Calculated properties

[transition-state theory on HSE06-D3(BJ)//r²SCAN+rVV10] OH-terminated amorphous SiO2 (4.1 OH nm⁻²), reaction O-H* + Ru(EtCp)2 → O-Ru(EtCp)* + EtCpH (Ru(EtCp)2 = bis(ethylcyclopentadienyl)ruthenium) at a full inhibitor layer of acetylacetone (enol) (bound by Hacac → C5H7O2* + H*; 0.7 per nm²), lateral cell area 1.45 nm², under 10 Pa of gas (remark: not checked against measurements; one patch of a glass that a learned potential made; the product can fall back, so it assumes a further step that takes 1 s; the slab has a lower form; with estimated vibrations): log10 of the net rate per site in s⁻¹ at 150 °C, for this reaction in the absence of competing ones = -16.7, log10 of the net rate per site in s⁻¹ at 250 °C, for this reaction in the absence of competing ones = -16.2, log10 of the net rate per site in s⁻¹ at 350 °C, for this reaction in the absence of competing ones = -13.7